compound	space group	system	functional	50% thermal conductivity accumulation frequency [1/cm]	90% thermal conductivity accumulation frequency [1/cm]
InGaO2	R-3m	absolute temperature 600 K	r²SCAN	90	252
LiGeTaO5	P2_1/c	absolute temperature 300 K	r²SCAN	63	157
MgGa2TeSe3	P1	absolute temperature 600 K	r2SCAN+rVV10	35	80
BaZn2(AsO4)2	R-3	absolute temperature 300 K	r²SCAN	51	190
defect chalcopyrite HgIn2Te4	-	absolute temperature 300 K	r2SCAN+rVV10	21	45
ullmannite-type BiIrS	-	absolute temperature 600 K	r²SCAN	57	91
chalcopyrite BeGeAs2	-	absolute temperature 600 K	r²SCAN	57	132
perovskite potassium zinc fluoride	-	absolute temperature 300 K	r²SCAN	95	244
serrabrancaite (MnPO4·H2O)	-	absolute temperature 300 K	r2SCAN+U	84	210
BaSr2Ge3O9	P-1	absolute temperature 300 K	r²SCAN	38	144
yttrium(III) telluride	C2/m	absolute temperature 600 K	r2SCAN+rVV10	34	99
BaMn2(P2O7)2	P-1	absolute temperature 300 K	r2SCAN+U	73	294
double half-Heusler Ti2Ni2InSb	-	absolute temperature 600 K	r²SCAN	69	112
CaZnPF	P4/nmm	absolute temperature 600 K	r²SCAN	67	216
rubidium tetrathiomolybdate	Pnma	absolute temperature 300 K	r2SCAN+rVV10	28	62
Ca2ZnSnO5	Cmc21	at 300 K	r²SCAN	86	229